{"formula": "bcc W Σ3 (111)[1-10] symmetric tilt grain boundary containing Ta solute", "case": "one solute per 0.70 nm² of boundary area", "xc": "r2SCAN", "remark": "not checked against measurements", "free-surface segregation energy from a substitutional site in bulk W (negative if bound) (solute at its most stable site on either fracture surface) [eV]": -0.14}